Calculated properties

r2SCAN ΔSCF on r2SCAN+rVV10 geometries predicts that a surface Cu atom (bonded to 9 Cu, and to N of the adsorbate; 0.1 Å above the adsorbate-free surface's top heavy atom; one of 4 alike) beside the adsorbed product of the step N2H4 → NH2* + NH2* (N2H4 dissociates at its N-N bond) on adsorbate-free Cu (111) facet (coverage 1.14 per nm²) (remark: the product may have lower forms) has a BE(Cu 2p3/2) relative to the Fermi edge with single-line experimental calibration of 932.50 eV, a Cu 2p3/2 binding energy shift relative to the substrate peak of -0.31 eV, an initial-state term of ΔE_B(Cu 2p3/2) relative to the substrate line of -0.14 eV and a final-state term of ΔE_B(Cu 2p3/2) relative to the substrate peak of -0.17 eV.